DFT results

Q: What does AM05 give for a substitutional tungsten impurity at the zirconium site (site 3 of 3) in HfZr5P6 in C2/m (1/15 substitution)?
A: The electronic density of states near the Fermi level (within about 0.4 eV) is 0.518 states/eV per atom.

Q: What does DFT-r2SCAN give for Fe3GaSi2 in P6/mmm?
A: The electronic density of states near the Fermi level (within about 0.4 eV) is 0.447 states/eV per atom, the spin polarization around the Fermi energy is -33.37 % and the maximum local spin moment is 1.714 μ_B.

Task: estimate the DFT-r2SCAN result for a neutral nickel-on-antimony antisite (next to 3 Ni and 1 Sb) in Ni3AuSb8 in R-3 (calculated in a cell of 48 atoms).
Answer: electronic density of states near the Fermi level (within about 0.4 eV) 0.415 states/eV per atom

Q: What does DFT-PBEsol give for a substitutional gallium impurity at the indium site in Mg2TiRh4In in P4/mmm (1/4 substitution)?
A: The electronic density of states near the Fermi level (within about 0.4 eV) is 0.276 states/eV per atom.

Q: What does HSE03 give for a neutral scandium-on-palladium antisite (site 3 of 3) in Ba2ScPd4Sn3 in P-4m2 (calculated in a cell of 30 atoms)?
A: The electronic density of states near the Fermi level (within about 0.4 eV) is 0.525 states/eV per atom.

Q: What does MGGAC give for a neutral ruthenium vacancy in RuCo2Al3 in P4/mmm (calculated in a cell of 24 atoms)?
A: The electronic density of states near the Fermi level (within about 0.4 eV) is 0.329 states/eV per atom.

Q: What does HISS give for Ta2V3Co in R-3m?
A: The electronic density of states near the Fermi level (within about 0.4 eV) is 0.739 states/eV per atom.

Q: What does mBEEF give for a neutral lanthanum-on-gallium antisite (12-fold site) in LaAuGa5 in P4/mmm (calculated in a cell of 28 atoms)?
A: The electronic density of states near the Fermi level (within about 0.4 eV) is 0.385 states/eV per atom.

Q: What does MS-PBEl give for a neutral niobium-on-tantalum antisite (site 3 of 3) in TiTa3Nb2C3 in P3m1 (calculated in a cell of 36 atoms)?
A: The electronic density of states near the Fermi level (within about 0.4 eV) is 0.496 states/eV per atom.

Task: estimate the DFT-HSE06 result for TiNb2Si2 in P4/mbm.
Answer: electronic density of states near the Fermi level (within about 0.4 eV) 0.238 states/eV per atom

Task: estimate the r²SCAN+SOC result for LaY5Bi6 in C2/m.
Answer: electronic density of states near the Fermi level (within about 0.4 eV) 0.163 states/eV per atom

Q: What does DFT-r2SCAN give for Zr3Fe in P4/mmm?
A: The electronic density of states near the Fermi level (within about 0.4 eV) is 1.121 states/eV per atom, the spin polarization around the Fermi energy is -14.87 % and the maximum local spin moment is 1.734 μ_B.